| Compound | Method | Remark | Segregation energy, E_seg, with respect to the most stable bulk site in Ru (negative for attraction) [eV] |
|---|---|---|---|
| Al diffusion along the (112̄3)[11̄00] symmetric tilt grain boundary in hcp Ru | RPBE | the same calculation in r2SCAN missed its lab check | -0.75 |